Computed values

LuCoGe3 (#65)
functional: r2SCAN meta-GGA
density: 8.67 g/cm3
energy of cohesion: 4.57 eV atom⁻¹
DOS at E_F: 0.498 per eV per atom

Nb5Mo2Re (#123)
functional: DFT (PBE)
density: 10.29 g/cm3
decomposition energy ΔE_d (compound minus competing phases): -19 meV/atom
energy of cohesion: 7.09 eV atom⁻¹
DOS at E_F: 0.64 per eV per atom

CsLiMoO4 (#158)
functional: r²SCAN+U
density: 3.59 g/cm3

AgGaSnSe4 (I-4)
functional: r²SCAN+rVV10
density: 5.44 g/cm3
decomposition energy ΔE_d (compound minus competing phases): 11 meV/atom
energy of cohesion: 3.40 eV atom⁻¹
experimental value: AgGaSnSe4 (tetragonal): density 5.419 g/cm³ (calculated from X-ray cell)

RuIrSi2 (P21)
functional: r2SCAN meta-GGA
density: 10.99 g/cm3
decomposition energy ΔE_d (compound minus competing phases): 110 meV/atom
energy of cohesion: 6.27 eV atom⁻¹
DOS at E_F: 0.46 per eV per atom

HfSe2Cl2 (#12)
functional: r²SCAN+rVV10
density: 5.53 g/cm3
decomposition energy ΔE_d (compound minus competing phases): 17 meV/atom
energy of cohesion: 4.48 eV atom⁻¹

BaCaTi2O6 (#38)
functional: r2SCAN meta-GGA
density: 4.82 g/cm3
decomposition energy ΔE_d (compound minus competing phases): 31 meV/atom
energy of cohesion: 6.45 eV atom⁻¹

ScO (#221)
functional: r2SCAN meta-GGA
density: 3.79 g/cm3
energy of cohesion: 6.21 eV atom⁻¹
DOS at E_F: 0.365 per eV per atom

Sr2HgUO6 (#12)
functional: r2SCAN meta-GGA
density: 6.95 g/cm3
energy of cohesion: 5.38 eV atom⁻¹

SrInSn2 (#123)
functional: r2SCAN meta-GGA
density: 6.44 g/cm3
decomposition energy ΔE_d (compound minus competing phases): 89 meV/atom
energy of cohesion: 3.06 eV atom⁻¹
DOS at E_F: 0.56 per eV per atom

LaYBr2 (#164)
functional: r²SCAN+rVV10
density: 6.13 g/cm3
decomposition energy ΔE_d (compound minus competing phases): 137 meV/atom
energy of cohesion: 4.30 eV atom⁻¹
DOS at E_F: 0.33 per eV per atom

WSe2 (#12)
functional: rev-vdW-DF2
density: 8.90 g/cm3
decomposition energy ΔE_d (compound minus competing phases): 94 meV/atom
DOS at E_F: 0.19 per eV per atom
experimental value: WSe2 (P63/mmc): density 9.32 g/cm³